Computed values

Formula & System & Functional & Remark & Result \\
\hline
amorphous Si3N4 with 4.3 F and 4.3 NH per nm² & tetrakis(dimethylamido)hafnium adsorbed, 1.16 nm² cell & r2SCAN+rVV10 & one patch of a glass that a learned potential made; the slab has a lower form & Δμ$_z$ of the cell on adsorption, with z along the outward normal and positive meaning positive end outward 0.45 e Å; ΔZPE for adsorption 0.14 eV; ΔS$_{ads}$ (harmonic, 250 °C, 1 bar) -268 J/(mol K) \\
methylated amorphous SiO2 (a model of SiOCH), with 2.8 Si-CH3 and 1.4 OH per nm² & H2O adsorbed on a full inhibitor layer of butylphosphonic acid (bound by BuPO3H2 + OH* → PC4H10O3* + H2O; 0.7 per nm²), 1.45 nm² cell & r2SCAN+rVV10 & one patch of a glass that a learned potential made; the slab may have a lower form & Δμ$_z$ of the cell on adsorption, with z along the outward normal and positive meaning positive end outward -0.34 e Å; ΔZPE for adsorption 0.10 eV; ΔS$_{ads}$ (harmonic, 250 °C, 1 bar) -140 J/(mol K) \\
bare (100) face of TiN & butylphosphonic acid adsorbed, slab cell with a surface area of 1.16 nm² & r2SCAN+rVV10 & the adsorbed molecule has all but reacted & Δμ$_z$ of the cell on adsorption, with z along the outward normal and positive meaning positive end outward -0.07 e Å; work function change upon adsorption 0.08 eV; ΔZPE for adsorption 0.09 eV; ΔS$_{ads}$ (harmonic, 250 °C, 1 bar) -246 J/(mol K) \\